- monoclinic Mg8Pd2Bi (space group C2/m, monoclinic): DFT (r2SCAN) CIELAB lightness L* 87, CIELAB a* (+ red, − green) -1, b* 2, CIELAB chroma C* 3
- tetragonal Rh2AuSi (space group P4/mmm, tetragonal): DFT (r2SCAN) CIELAB lightness L* 80, CIELAB a* (+ red, − green) -1, b* 2, CIELAB chroma C* 3
- cubic MgNbIrCu (space group F-43m, cubic): DFT (r2SCAN) CIELAB lightness L* 79, CIELAB a* (+ red, − green) 6, b* 3, CIELAB chroma C* 7
- tetragonal Zr4CoPd (space group P4/mcc, tetragonal): DFT (r2SCAN) CIELAB lightness L* 81, CIELAB a* (+ red, − green) 2, b* 4, CIELAB chroma C* 5
- tetragonal MgZrRh2 (space group P4/mmm, tetragonal): DFT (r2SCAN) CIELAB lightness L* 75, CIELAB a* (+ red, − green) 3, b* 8, CIELAB chroma C* 9
- tetragonal La2ZrPt3Ge4 (space group P-4m2, tetragonal): DFT (r2SCAN) CIELAB lightness L* 76, CIELAB a* (+ red, − green) 0.00, b* 3, CIELAB chroma C* 3
- monoclinic MgAu4Bi5 (space group C2/m, monoclinic): r²SCAN+rVV10 CIELAB lightness L* 84, CIELAB a* (+ red, − green) 1, b* 1, CIELAB chroma C* 1
- monoclinic NiGeAs4 (space group P21/c, monoclinic): DFT (r2SCAN) CIELAB lightness L* 81, CIELAB a* (+ red, − green) -1, b* -1, CIELAB chroma C* 1